formula  space group  case  theory  E_vac − E_F [eV]
Ca5Pb3(10-11) surface  P63/mcm, No. 193  slab thickness = 13.0 Å  vdW-DF3-opt2  3.06
O3-sodium titanium disulfide(11-20) surface  R-3m, No. 166  slab thickness = 3.5 Å  r2SCAN  3.69
Ir3Ge(101) surface  I4/mcm, No. 140  slab thickness = 6.6 Å  PBEsol  5.03
Ta6V7(10-11) surface  R-3m, No. 166  slab thickness = 12.8 Å  PBEsol  4.11